β-WB [Cmcm], single-crystalline, (101) top surface, I ∥ [101̄], specularity parameter p = 0 at all surfaces | r2SCAN + a Boltzmann size-effect model (remark: not checked against measurements; its bulk resistivity comes from a calculation that missed its lab check) | square-wire resistivity at 295 K (5 nm wide): 27.2 μΩ cm | square-wire resistivity at 295 K (10 nm wide): 20.3 μΩ cm | square-wire resistivity at 295 K (20 nm wide): 16.9 μΩ cm
clean Si(100)-p(2×2) surface with asymmetric dimers, Cl atom (in Cl2HSi; bonded to Si; one of 2 alike) of reacted SiHCl3 (split into Cl2HSi (on Si) and Cl (on Si)), adsorbate coverage of 0.85 per nm² | HSE06 ΔSCF on r2SCAN+rVV10 geometries (remark: not checked against measurements; other products may be lower) | core-level Cl 2p3/2 binding-energy shift (relative to Cl bonded to Si in gaseous SiHCl3): -1.83 eV
gaseous As(iPr)Cl2, name: dichloro(isopropyl)arsine | r2SCAN-D4//ωB97X-D3(BJ) (remark: this method's mean absolute error is over its lab check's limit) | vertical ionization energy: 9.18 eV
an isolated pair of neutral K and Au atoms, lowest electronic state found, relative to the separate atoms | scalar-relativistic MP2 (remark: not checked against measurements) | interaction energy (1 Å apart): 154.7 eV | interaction energy (1.1 Å apart): 99.52 eV | interaction energy (1.2 Å apart): 64.76 eV | interaction energy (1.3 Å apart): 42.23 eV | interaction energy (1.4 Å apart): 27.44 eV | interaction energy (1.5 Å apart): 17.70 eV
layered hexagonal phase of AlN with a lutetium cation fraction of 8.33%, constrained to stay flat, no applied stress, one SQS realization with cell contents Al₄₄Lu₄N₄₈ | r2SCAN+rVV10 | effective coordination number of Al: 4.6 | mean bond length of Al: 1.954 Å | effective coordination number of Lu: 4.9 | mean bond length of Lu: 2.160 Å | effective coordination number of N: 4.5 | mean bond length of N: 1.964 Å
t-phase (P42/nmc) ZrO₂ with an uncompensated O-vacancy concentration of 1.56% of O sites, Zr₃₂O₆₃ cell, energetically most favorable orientation of this phase when held to the polar phase's (111) plane at +2% equibiaxial strain | DFT (LDA) (remark: not checked against measurements) | mean optical permittivity: 5.80
antipolar orthorhombic (Pbca) ZrO2 with Y on 12.5% of the cation sites and compensating vacancies on 3.12% of the O sites, with the dopants filling adjacent cation planes in turn, normal to the polar phase's b axis, stress-free, Zr28Y4O62 cell | DFT (LDA) (remark: not checked against measurements; the polar phase is strongly distorted) | energy relative to the polar Pca21 phase: -1.0 meV per formula unit
gaseous As(OH)⁺, doublet, cation of: hydroxoarsenic | ωB97X-D3(BJ) | zero-point energy: 0.335 eV
(001)-oriented monoclinic HfO₂ between (001)-oriented TaC electrodes, C atom (bonded to 1 Hf at 2.23 Å and 5 Ta at 2.23 to 2.41 Å; in the electrode's outer plane) in a stack | LAK ΔSCF on r2SCAN geometries (remark: atoms' shifts narrowly missed their lab check; one small model of the interface) | core-level C 1s binding energy (from the Fermi level, calibrated to one measured line): 282.85 eV | core-level C 1s binding-energy shift (relative to the mean line inside the electrode): -0.18 eV
pair of neutral Pd and Ir atoms in vacuum, lowest electronic state found, unrestricted calculation | scalar-relativistic r2SCAN | expectation value of S² (0.9 Å apart): 3.76 | expectation value of S² (1 Å apart): 3.76 | expectation value of S² (1.1 Å apart): 3.76 | expectation value of S² (1.2 Å apart): 3.75 | expectation value of S² (1.3 Å apart): 3.76 | expectation value of S² (1.4 Å apart): 3.76
amorphous 1:1:4 indium-gallium-zinc oxide, Zn atom (bonded to 4 O; 2.32 Å from the defect) at interstitial H (charge +1; as a hydroxyl; nearest metals Zn at 2.3 Å, Zn at 2.4 Å, Zn at 2.4 Å, Zn at 2.6 Å and Zn at 2.7 Å) | HSE06 on r2SCAN geometries (remark: such values missed their lab check; a learned potential made the glass; includes a lasting rearrangement of the glass) | quadrupole coupling C_Q of ⁶⁷Zn: -14.5 MHz
product complex of the gas-phase reaction Zr(N(CH3)2)4 + cyclo[NHSiH2NHSiH2] → Zr(cyclo[NSiH2NHSiH2])(N(CH3)2)3 + HN(CH3)2, singlet; second reactant: a molecular model of a silazane ring of two Si; surface modeled: silicon nitride | ωB97X-D3(BJ) | Zr-N distance (bond that the reaction breaks): 2.42 Å | Zr-N Mayer bond order (bond that the reaction breaks): 0.33 | H-N distance (bond that the reaction breaks): 2.83 Å | H-N Mayer bond order (bond that the reaction breaks): 0.00 | Zr-N distance (bond that the reaction forms): 2.02 Å | Zr-N Mayer bond order (bond that the reaction forms): 1.01
SiHCl₂* on Co/Si-terminated CoSi(100) | rev-vdW-DF2 | shortest bond from adsorbate Si to surface Co: 2.23 Å | shortest bond from adsorbate Si to surface Si: 2.78 Å | shortest bond from adsorbate H to surface Co: 1.59 Å | shortest bond from adsorbate Cl to surface Co: 2.46 Å | longest Cl-Si bond length within the adsorbate: 2.25 Å | Si-H bond length within the adsorbate: 1.74 Å
amorphous SiO2 with 4.1 OH per nm², reaction O-[C4H12NSi]* + Ru(acac)3 → O-Ru(acac)2* + [C4H12NSi]acac (Ru(acac)3 = tris(acetylacetonato)ruthenium) at a full inhibitor layer of bis(dimethylamino)dimethylsilane (bound by SiMe2(NMe2)2 + H* → SiC4H12N* + C2H7N; 2.1 per nm²), 1.45 nm² cell | rev-vdW-DF2//r2SCAN+rVV10 (remark: not checked against measurements; one patch of a glass that a learned potential made; the slab has a lower form) | reaction energy (from the separated reactants to the adsorbed products): 2.37 eV | reaction energy (from the separated reactants to the separated products): 2.27 eV
surface reaction TaBr₅(ads) + AlH₃(ads) → AlH₃Br(ads) + TaBr₄(ads) on Al-terminated Al₃Ta(110) | optB88-vdW//rev-vdW-DF2 (remark: the same calculation in rev-vdW-DF2 missed its lab check) | activation barrier from the separately adsorbed reactants: 0.90 eV
V_O–H complex near the a-Al₂O₃/a-InGaZnO₄ interface, z = 6.6 Å into amorphous InGaZnO₄, with z = 0 at interface 2 | HISS (remark: one site in one model; the glass itself may hold the carrier; the passivant doesn't stay bonded at the defect; includes a wider rearrangement of the stack; the same calculation in HSE06 missed its lab check) | transition level above valence band of amorphous InGaZnO4 (+3/+1): 3.14 eV
pristine RuAl(110), surface Al atom (bonded to 6 Ru and 4 Al, and to Br of the adsorbate; 0.1 Å below the adsorbate-free surface's top heavy atom; one of 2 alike) beside reacted SiBr4 (split into BrSi (on Ru), 2 × Br (on Al and Ru) and Br (on Ru)), adsorbate coverage of 1.00 per nm² | PBEsol ΔSCF on r2SCAN+rVV10 geometries (remark: its lab check passed, but had no case like this; its calibration, in a metal, may not carry over; other products may be lower) | core-level Al 2p3/2 binding energy (from the Fermi level, calibrated to one measured line): 72.35 eV
an isolated pair of neutral Cr and Hf atoms, lowest electronic state found, spin-unrestricted | scalar-relativistic LDA (remark: unlike r2SCAN's) | net number of unpaired spins (0.35 Å apart): 0.00 | net number of unpaired spins (2 Å apart): 2
amorphous 3:1:1 indium-gallium-zinc oxide, O atom (bonded to 2 In, 1 Ga and 1 Zn; 3.04 Å from the defect) at an O vacancy holding two H (charge 0; as two H on metals; the missing O was bonded to 1 In and 3 Zn; nearest metals Zn at 1.9 Å, Zn at 2.1 Å, In at 2.1 Å, Zn at 2.8 Å and Zn at 3.3 Å) | DFT (r2SCAN) (remark: such values missed their lab check; a learned potential made the glass) | quadrupole coupling C_Q of ¹⁷O: 2.25 MHz | field-gradient asymmetry η: 0.78
a-Al₂O₃ with an OH site density of 7.2 sites/nm², reaction MoCl5 → MoCl4* + Cl* at a full inhibitor layer of butylphosphonic acid (bound by BuPO3H2 + OH* → PC4H10O3* + H2O; 5.4 per nm²), less one molecule per cell,, cell footprint 1.11 nm² | HSE06-D3(BJ)//r2SCAN+rVV10 (remark: not checked against measurements; a surface atom is drawn up, over an unknown barrier; one patch of a glass that a learned potential made; the reference layer relaxed to a lower form; the slab has a lower form) | reaction energy (from the separated reactants to the adsorbed products): -1.22 eV
first transition state in the aqueous cleavage of the Si-Si bond of SiF3-SiH3 (a cluster model of silicon) by HF, 3 further explicit waters, etchant at 1 mol/L, associative path; at this point: Si-F forms and 2 H transfers | ωB97M-V/SMD//B3LYP-D4 | Si-Si Wiberg bond order (bond to the leaving group): 0.93 | intrinsic atomic orbital charge on the central Si: 1.66 e | intrinsic atomic orbital charge on the leaving Si: 0.37 e | Si-F Wiberg bond order (forming bond): 0.10
ZrBe₅ intermetallic [P6/mmm], r2SCAN-relaxed structure | r2SCAN + spin-orbit coupling + Boltzmann transport with a constant mean free path (remark: not checked against measurements) | transverse orbital magnetoresistance Δρ/ρ (averaged over three axes, with field times mean free path at 100 T nm): 1.7 % | transverse orbital magnetoresistance Δρ/ρ (averaged over three axes, with field times mean free path at 1000 T nm): 76 % | longitudinal orbital magnetoresistance Δρ/ρ (averaged over three axes, with field times mean free path at 100 T nm): 0.41 % | longitudinal orbital magnetoresistance Δρ/ρ (averaged over three axes, with field times mean free path at 1000 T nm): 6.1 %
CuAl intermetallic [C2/m], Ru incorporated on the Cu sublattice, Cu site, Wyckoff position 4i, nearest neighbor Al at 2.49 Å, β = 125° | DFT-PBEsol (remark: not checked against measurements) | formation energy relative to that of Ru's most stable site (extreme Cu-rich limit, where a native defect costs no energy): 0.00 eV | formation energy relative to that of Ru's most stable site (extreme Al-rich limit, where a native defect costs no energy): 0.00 eV | formation energy relative to that of Ru's most stable site (chemical potentials midway between their two extremes): 0.00 eV
Σ3 (112)[1-10] symmetric tilt grain boundary in rock-salt MgO | DFT-PBEsol (remark: not checked against measurements) | grain boundary energy: 2.084 J/m²
H at an interstitial site in amorphous In-Ga-Zn oxide (In:Ga:Zn = 4:1:1 at. ratio), avg. over sites | HSE06 + transition-state theory with r2SCAN prefactors (remark: a learned potential made the glass; not checked against measurements; in r2SCAN it would probably ionise first at some sites) | log10 of the lowest-barrier hop's rate per second (charge -1, H moves among the metals, at 100 °C): 1.5 | log10 of the lowest-barrier hop's rate per second (charge -1, H moves among the metals, at 250 °C): 4.8 | log10 of the lowest-barrier hop's rate per second (charge -1, H moves among the metals, at 400 °C): 6.7
the reaction W(C2H5)F5* → WF5* + C2H5* on W(110) | harmonic transition-state theory on optB88-vdW//rev-vdW-DF2 (remark: the same calculation in rev-vdW-DF2 missed its lab check on barriers; only an estimate, as no saddle converged; a reactant or product has no intact minimum) | log10 of the backward rate constant in s⁻¹ (300 °C, per site at unit coverages): 0.0
the aqueous reaction SiF3(NHSiH3) + H3PO4 → SiH3(NH2) + SiF3(OP(O)(OH)2), undissociated molecules at 1 mol/L in pure water, no explicit solvent | PBE0-D3(BJ)/SMD//B3LYP-D4 (remark: checked against only a few measurements) | Gibbs energy of reaction at 25 °C: -4.5 kJ/mol
pair of neutral Mn and Pt atoms in vacuum, interaction energy as a fraction of the bare internuclear repulsion, lowest state identified | scalar-relativistic r2SCAN (remark: not checked against measurements) | screening function (0.3 Å apart): 0.114 | screening function (0.35 Å apart): 0.0885 | screening function (0.4 Å apart): 0.0686 | screening function (0.45 Å apart): 0.0540 | screening function (0.5 Å apart): 0.0432 | screening function (0.6 Å apart): 0.0282
gas-phase dissociative electron attachment e⁻ + Te(SMe)2 → Te(SMe)⁻ + SMe | B2GP-PLYP-D3(BJ)//ωB97X-D3(BJ) (remark: not checked against measurements) | thermochemical threshold energy at 0 K: 0.23 eV
Zn-doped Σ19 (116)[11̄0] symmetric tilt grain boundary in bcc Mo, most open Mo substitutional site, solute coverage 1/0.61 nm⁻² | DFT (r2SCAN) (remark: this method missed its lab check) | segregation energy from a substitutional site in bulk Mo (negative if bound): -0.38 eV
AsH₃ adsorbed on the clean Cu(111) surface, 1.14 intact molecules per nm² | vdW-DF2 | shortest bond from adsorbate As to surface Cu: 2.65 Å
C_Si–H complex near the interface between SiO₂ and the polar faces of 4H-SiC, 5.8 Å deep in 4H-SiC, interface 1, Si-face (0001) 4H-SiC/SiO₂ | hybrid DFT (HSE06) (remark: one site in one model; the passivant doesn't stay bonded at the defect) | net spin moment (charge state 0): 1 μB | largest Hirshfeld spin of one atom, on C (charge state 0): 0.43 μB